Calculated properties

formula & space group & functional & atomic volume [Å3/atom] \\
\hline
Ta$_{2}$Hf$_{6}$MgBa$_{3}$O$_{21}$ & #193 & r2SCAN & 14.2 \\